DFT results

non-crystalline Ga-Zn oxide of metal composition Ga:Zn = 1:1, Ga atom (bonded to 5 O; to 4 O without the defect; 3.88 Å from the defect) at interstitial H (charge -1; as H on metal; nearest metals Ga at 1.5 Å, Zn at 2.1 Å, Ga at 2.7 Å, Zn at 2.9 Å and Ga at 3.1 Å) | HSE06 on r2SCAN geometries (remark: such values missed their lab check; a learned potential made the glass; usually not the lowest form at this charge; includes a lasting rearrangement of the glass) | nuclear quadrupole coupling constant C_Q of ⁷¹Ga -12.2 MHz
non-crystalline Ga-Zn oxide of metal composition Ga:Zn = 5:1, Ga atom (bonded to 5 O; 2.18 Å from the defect) at an O vacancy holding one H (charge +1; as H on metal; the missing O was bonded to 2 Ga and 1 Zn; nearest metals Ga at 1.8 Å, Ga at 2.2 Å, Zn at 2.4 Å, Ga at 2.9 Å and Ga at 3.1 Å) | r2SCAN (remark: such values missed their lab check; a learned potential made the glass) | nuclear quadrupole coupling constant C_Q of ⁷¹Ga 24.8 MHz | electric field gradient asymmetry parameter 0.64
Ga2O3 (amorphous), Ga atom (bonded to 4 O at 1.83 to 1.91 Å) (the lower in coupling of 2 such), melt-quench model no. 6, without defects | LAK on r2SCAN geometries (remark: such values missed their lab check; a learned potential made the glass) | nuclear quadrupole coupling constant C_Q of ⁷¹Ga 24.1 MHz
non-crystalline In-Ga oxide of metal composition In:Ga = 1:5, Ga atom (with a share of the trapped electrons; neighbours O at 1.93, 1.97 and 2.00 Å; nearest metal Ga at 3.08 Å; 2.16 Å from the defect) at interstitial H (charge -1; as a hydroxyl; nearest metals Ga at 2.2 Å, Ga at 2.3 Å, In at 2.7 Å, Ga at 3.3 Å and Ga at 3.6 Å) | HSE06 on r2SCAN geometries (remark: such values missed their lab check; a learned potential made the glass; the structure isn't a minimum in HSE06; it may ionize in a larger cell; metals trap two of the electrons, and in HSE06 such forms are almost never as stable as charge +1) | nuclear quadrupole coupling constant C_Q of ⁷¹Ga -24.4 MHz | electric field gradient asymmetry parameter 0.48
amorphous multicomponent oxide with In, Ga and Zn cations in a mole ratio of 1:4:1, Ga atom (bonded to 5 O; 3.37 Å from the defect) at an O vacancy holding one H (charge +1; as H on metal; the missing O was bonded to 1 In, 2 Ga and 1 Zn; nearest metals Ga at 1.8 Å, In at 2.3 Å, Ga at 2.8 Å, Zn at 2.9 Å and Zn at 3.2 Å) | HSE06 on r2SCAN geometries (remark: such values missed their lab check; a learned potential made the glass) | nuclear quadrupole coupling constant C_Q of ⁷¹Ga -12.0 MHz
amorphous multicomponent oxide with In, Ga and Zn cations in a mole ratio of 2:3:1, Ga atom (bonded to 4 O; 3.75 Å from the defect) at an O vacancy (charge +2; the missing O was bonded to 2 Ga and 1 Zn; nearest metals Ga at 1.7 Å, Ga at 2.3 Å, Zn at 2.5 Å, Ga at 3.4 Å and Zn at 3.7 Å) | LAK on r2SCAN geometries (remark: such values missed their lab check; a learned potential made the glass; includes a lasting rearrangement of the glass) | nuclear quadrupole coupling constant C_Q of ⁷¹Ga 10.7 MHz
non-crystalline Ga-Zn oxide of metal composition Ga:Zn = 2:1, Ga atom (bonded to 4 O at 1.80 to 1.90 Å), melt-quench model no. 3, without defects | LAK on r2SCAN geometries (remark: such values missed their lab check; a learned potential made the glass) | nuclear quadrupole coupling constant C_Q of ⁷¹Ga 16.0 MHz